[transition-state theory on RPBE//r2SCAN+rVV10] CuCl(110), ligand transfer Cl* + HI → I* + HCl, which hands I to a top Cu atom (originally bonded to 3 Cl), 1.60 nm² cell (remark: r2SCAN+rVV10 missed its lab check on barriers; a lower path may exist; the whole slab distorted, so it may not be the real surface): common logarithm of the reaction frequency per free site in s⁻¹ at 150 °C, gas supplied at 1 Torr = -2.7, common logarithm of the reaction frequency per free site in s⁻¹ at 250 °C, gas supplied at 1 Torr = -1.9, common logarithm of the reaction frequency per free site in s⁻¹ at 350 °C, gas supplied at 1 Torr = -1.3
[r2SCAN+rVV10] (101) surface of α-cristobalite SiO₂ with 4.9 Q³ silanols/nm², band of the Si-O stretch of OH bonded to Si (mixed with the motion of the slab's own bonds; bend of OH bonded to Si; 2 modes per cell) at the reacting site before the step O-SiMe3* + MgCp2 → O-Mg(C5H5)* + Si(C5H5)Me3 (earlier: SiMe3(NMe2) binds at O-H and loses NMe2 as HNMe2), 1.6 nm² cell: ⟨d⟩ of the stretching bonds = 1.624 Å, interatomic force constant along the bond axis, from the Cartesian Hessian = 27.3 eV/Å², assigned motion's contribution to the vibrational band = 58 %
[LDA] polar Pca2₁ phase of ZrO₂ with 12.5 cat.% Ce, (111) film at -2% biaxial strain, one quasi-random Zr28Ce4O64 cell, uniform polarization reversal with oxygen crossing the cation planes, through Pbcm (remark: the same calculation in r2SCAN+rVV10 missed its lab check; real films switch at far lower fields): homogeneous-switching coercive field from the path's steepest slope, forward = 13.3 MV/cm, ideal coercive field from the steepest point of the switching energy profile, backward = 12.3 MV/cm
[ωB97M-V//r2SCAN+rVV10] LiF(100), ligand transfer F* + SiHCl3 → Cl* + SiHFCl2, which hands Cl to a top Li atom (originally bonded to 5 F), 1.18 nm² cell (remark: not checked against measurements): adsorption energy before reaction (negative if bound) = -0.38 eV, overall reaction energy, separated reactants to separated products = -0.24 eV, reaction energy from the separated reactants to the adsorbed products, before desorption = -0.66 eV, desorption energy of the gaseous reaction product = 0.42 eV
[HSE06] zinc-blende CdTe (F4̄3m, cubic), substitutional Si on the Cd site: nearest-neighbour distance d_NN of Si (neighbour: Te), charge +2 = 2.56 Å, displacement of Si from the lattice site in charge state +2 = 0.01 Å, nearest-neighbour distance d_NN of Si (neighbour: Te), charge +1 = 2.65 Å, displacement of Si from the lattice site in charge state +1 = 0.12 Å
[HSE06 ΔSCF on r2SCAN+rVV10 geometries] surface-hydroxylated anatase TiO₂(001) (4.7 OH_t/nm²), F atom (bonded to Ti of the surface; one of 2 alike) of reacted NF3 (split into NO (with O from the slab, with no bond to the surface) and 3 × F (on Ti)), coverage 0.78 per nm² (remark: its lab check passed, but had no case like this; the real surface's full reconstruction is left out; other products may be lower): F 1s binding energy (referenced to the vacuum level of the adsorbate-free surface, calibrated to one measured line) = 690.03 eV
[rev-vdW-DF2] reaction TaCp(CO)4(g) + 2 SiH3N(CH3)2(g) → TaSi2(s) + 2 CH3NCH2(g) + 5/2 C2H4(g) + 4 CO(g) + 3/2 H2(g) (remark: this method missed its lab check, putting depositions too far uphill): reaction energy from total electronic energies = 5.10 eV, Δ_rG at 200 °C, p_i = 1 bar for every gas = 0.00 eV, Δ_rG at 300 °C, p_i = 1 bar for every gas = -0.99 eV, Δ_rG at 400 °C, p_i = 1 bar for every gas = -1.96 eV
[DD-r2SCAN] ZnTe (F4̄3m, cubic), vacancy-vacancy pair (V_Zn–V_Zn), in its lowest form at each charge (remark: not checked against measurements): lowest eigenvalue of the elastic dipole tensor in charge state -2, with the Fermi level at the VBM (positive for lattice expansion) = -11.3 eV, P_2 (principal elastic dipole components ordered P_1 ≤ P_2 ≤ P_3, positive = expansive), q = -2, E_F = E_VBM = -4.0 eV, elastic dipole tensor, max. principal value (q = -2, E_F at VBM, > 0 for expansion) = -3.1 eV